First-principles data

gaseous Nb(tBu)Cl4 | PBE0-D3(BJ) | Nb-C distance (centre to ligand): 2.167 Å | shortest Nb-Cl distance (centre to ligand): 2.272 Å | longest Nb-Cl distance (centre to ligand): 2.318 Å | intrinsic atomic orbital charge on the central Nb: 1.30 e | Bader charge on the central Nb: 2.31 e
gas-phase insertion pathway from Nb(CH3)3Cl2 + SiH2 to Nb(SiH2CH3)(CH3)2Cl2 | ωB97X-D3(BJ) | Nb-C distance (broken bond, in the product): 3.50 Å | Nb-C Mayer bond order (broken bond, in the product): 0.03 | Nb-Si distance (new bond in the product): 2.55 Å | Nb-Si Mayer bond order (new bond in the product): 0.95 | Si-C distance (new bond in the product): 1.88 Å | Si-C Mayer bond order (new bond in the product): 1.11
vapor-phase conversion of NbI5 and Al(CH3)3 into Nb(CH3)I4 and Al(CH3)2I by exchange of ligands | ωB97X-D3(BJ) | Nb-C distance (new bond in the first product): 2.15 Å | Nb-C Mayer bond order (new bond in the first product): 1.13 | Hirshfeld charge on the Nb in the first product: 0.54 e | Al-I distance (new bond in the second product): 2.47 Å | Al-I Mayer bond order (new bond in the second product): 1.13 | Hirshfeld charge on the Al in the second product: 0.53 e
gaseous Nb(CH3)3Cl2 | PBE0-D3(BJ) | Nb-C distance (centre to ligand): 2.135 Å | Nb-Cl distance (centre to ligand): 2.323 Å | intrinsic atomic orbital charge on the central Nb: 1.41 e | Bader charge on the central Nb: 2.23 e